First-principles data

[optB88-vdW//rev-vdW-DF2] CH₃NHCCH₂ adsorbed on the Ru (0001) facet (remark: the same calculation in rev-vdW-DF2 missed its lab check): E_f [CH₄(g)/NH₃(g)/H₂(g) reference] = 1.87 eV
[optB88-vdW//rev-vdW-DF2] additional O adatom on Mo(110) already carrying 9.1 O atoms/nm², 1.75 nm² cell (remark: the same calculation in rev-vdW-DF2 missed its lab check on clean surfaces): ΔE_form (ref. H₂O(g) and H₂(g)) = -1.37 eV
[HSE06 (relaxed in HSE06)] Cl on O's site in amorphous InGaZnO4 of low density (4.75 g/cm³), at an O site originally bonded to Ga at 1.88 Å, In at 2.10 Å, In at 2.22 Å, Zn at 2.48 Å, Fermi level at the conduction band minimum, against ½Cl2 and ½O2 (remark: a learned potential made the glass; not checked against measurements; one site in one model; may include the glass's own relaxation; includes a lasting rearrangement of the glass): energy required to form the defect in charge state -1 = 1.85 eV